When ordered Mg2Ge0.5Si0.5 (space group R-3m, rhombohedral) (temperature: 300, mass of: Ge, mass: 28.1) is calculated with Boltzmann equation in the hybrid HSE06, with Ge's mass set to 28.1, the average lattice thermal conductivity at room temperature from the Boltzmann transport equation (HSE06, mass of one element changed) is 10.43 W m⁻¹ K⁻¹, the κ_L along the highest-κ_L direction with one element's mass modified (BTE, HSE06, 300 K) is 10.48 W m⁻¹ K⁻¹, the smallest eigenvalue of κ_lat (HSE06, phonon BTE, T = 300 K, one element's mass altered) is 10.41 W m⁻¹ K⁻¹, the HSE06 BTE anisotropy factor of κ_lat (max/min over directions) at room temperature with the mass of one atomic species changed is 1.01, the isotopically pure κ_lat at room temperature (orientational average, phonon BTE, HSE06, mass substitution on one element) is 11.11 W m⁻¹ K⁻¹ and the mean relative phonon linewidth at room temperature (BTE, HSE06, one element's mass changed) is 1.62 %.